DFT results

HSE06-D3(BJ)//r2SCAN+rVV10 with a ωB97M-V cluster correction run on amorphous SiO2 with 4.1 OH per nm², etch step (*O)Si(OH)3 + HCOOH(g) → *OH + Si(OCHO)(OH)3(g) (HCOOH breaking the last Si-O back bond; once the site has reacted with 2 H2O), at the Si that starts bonded to O at 1.61, O at 1.61, O at 1.63 and O at 1.65 Å, whose 1.63 Å bond breaks, 1.45 nm² cell (remark: not checked against measurements; one patch of a glass that a learned potential made; one site of one small amorphous model; the surface is metastable, as it has a lower form) finished: energy change on adsorption of the intact reactant (negative if bound) = -0.93 eV, E(separated products) − E(separated reactants) = 0.83 eV, E(adsorbed products) − E(separated reactants) = -0.44 eV, E_des of the gaseous product = 1.28 eV
r2SCAN ΔSCF on r2SCAN+rVV10 geometries run on amorphous InGaZnO4 with 6.9 OH per nm², C atom (bonded to 3 H and N; one of 4 alike) of intact adsorbed SiMe2(NMe2)2, coverage 0.86 per nm² (remark: its lab check passed, but had no case like this; one small patch, and a learned potential made the glass; the surface is metastable, as it has a lower form; a bond of the surface opens) finished: C 1s binding energy (referenced to the vacuum level of the adsorbate-free surface, calibrated to one measured line) = 290.57 eV
r2SCAN ΔSCF on r2SCAN+rVV10 geometries run on clean Ru(0001) surface, Cl atom (bonded to 3 Ru of the surface) of reacted HCl (split into Cl (on Ru) and H (on Ru)), coverage 0.99 per nm² (remark: not checked against measurements; other products may be lower) finished: Cl 2p3/2 binding energy shift relative to Cl bonded to H in gas-phase HCl (work function of the adsorbate-free surface added) = -3.48 eV, Cl 2p3/2 binding-energy shift excluding final-state relaxation, relative to Cl bound to H in gaseous HCl and aligned to the vacuum level by adding the adsorbate-free work function = 1.02 eV, final-state relaxation contribution to the Cl 2p3/2 chemical shift from chlorine bonded to hydrogen in the free HCl molecule, vacuum-referenced by adding the adsorbate-free surface's work function = -4.50 eV